Q: What does HSE06 give for La3PtPd8 [R-3m]?
A: The average DOS within approximately ±0.4 eV of the Fermi level is 0.351 states/eV per atom.

Task: estimate the r²SCAN result for GeSe [P63/mmc] (-2.4% biaxial strain in the (10-10) plane).
Answer: c 6.882 Å, density 5.710 g/cm^3, mean distance to the closest neighbouring atom 2.791 Å, smallest first-neighbour distance of selenium 2.791 Å, maximum distance from Se to its first-shell neighbors 2.848 Å and strain perpendicular to the (10$\bar{1}$0) plane 2.331 %
Measurements on unstrained GeSe (Pnma) find a density of 5.6 g/cm³.

Task: estimate the PBEsol result for RhCo3Ni2 [Amm2].
Answer: average DOS within approximately ±0.2 eV of the Fermi level 0.920 states/eV per atom, spin polarization ratio near the Fermi energy -55.94 % and maximum site-projected spin moment 1.787 μ_B

Task: estimate the SCAN+rVV10 result for Co$_3$NiCu$_2$ [P4mm] (under biaxial strain of +1% in the (001) plane).
Answer: net magnetization 1.02 μB per atom

Task: estimate the rVV10 result for C7H6P2 [P21].
Answer: cell volume per atom 11.6 Å^3/atom

Q: What does PBEsol give for La4AgZn2Al [C2/m] (C2/m order)?
A: The density is 6.597 g/cm^3, the mean distance to the closest neighbouring atom is 3.188 Å, the unit-cell edge length a is 9.110 Å, the cell parameter along the b axis is 15.83 Å, the c is 9.105 Å and the conventional-cell β is 109.1 deg.

Task: estimate the r²SCAN result for ErSc$_2$Ga$_4$ [I4/mmm].
Answer: net magnetization 0.38 μB per atom

Q: What does PBEsol give for MnScSb$_2$ [P$\bar{3}$m1]?
A: The net magnetization is 0.69 μB per atom.